Simulation summary

beta-silicon carbide, Fe substitutional on Si, q = +2, 2S = 2, no scattering by free electrons or holes by HSE06 (partly with r2SCAN force constants) + T-matrix and Boltzmann transport (remark: the same calculation in r2SCAN missed its lab check on dopants that give free carriers; the defect's scattering is probably a little low; leaves out scattering by the defect's spin or reorientation; may not be converged in the phonon mesh; from a small supercell, whose images affect the defect strongly) → lattice thermal conductivity at 300 K (1e17 defects/cm³) 540 W/(m K), lattice thermal conductivity at 300 K (1e18 defects/cm³) 526 W/(m K), lattice thermal conductivity at 300 K (1e19 defects/cm³) 445 W/(m K), lattice thermal conductivity at 300 K (1e20 defects/cm³) 256 W/(m K), lattice thermal conductivity at 300 K (1e21 defects/cm³) 110 W/(m K)
rhombohedral ZnInGaO<sub>4</sub> (indium gallium zinc oxide) in R3m, Ag substitutional on Zn, ordered structure, charge state +1, phonon-carrier scattering neglected, directionally averaged by r2SCAN + T-matrix and Boltzmann transport (remark: this method missed its lab check on dopants that give free carriers; the defect's scattering is probably a little low; the real, disordered material conducts heat much less well) → lattice thermal conductivity at 300 K (1e17 defects/cm³) 24.0 W/(m K), lattice thermal conductivity at 300 K (1e18 defects/cm³) 23.8 W/(m K), lattice thermal conductivity at 300 K (1e19 defects/cm³) 22.7 W/(m K), lattice thermal conductivity at 300 K (1e20 defects/cm³) 18.3 W/(m K), lattice thermal conductivity at 300 K (1e21 defects/cm³) 10.6 W/(m K)
bixbyite indium(III) oxide, B substitutional on In, In site of C2 symmetry, charge state +3, 1 unpaired electrons, B displaced off the site, carrier scattering excluded by HSE06 (partly with r2SCAN force constants) + T-matrix and Boltzmann transport (remark: the same calculation in r2SCAN missed its lab check on dopants that give free carriers; the defect's scattering is probably a little low; leaves out scattering by the defect's spin or reorientation; rough, as it's largely extrapolated to long waves) → lattice thermal conductivity at 300 K (1e21 defects/cm³) 4.89 W/(m K)
cubic C (carbon) in Fd-3m, Mg at an interstitial site, defect charge -2, carrier-phonon scattering not included by HSE06 (partly with r2SCAN force constants) + T-matrix and Boltzmann transport (remark: the same calculation in r2SCAN missed its lab check on dopants that give free carriers; from a small supercell, whose images affect the defect strongly) → lattice thermal conductivity at 300 K (1e17 defects/cm³) 2580 W/(m K), lattice thermal conductivity at 300 K (1e18 defects/cm³) 2320 W/(m K), lattice thermal conductivity at 300 K (1e19 defects/cm³) 1370 W/(m K), lattice thermal conductivity at 300 K (1e20 defects/cm³) 504 W/(m K)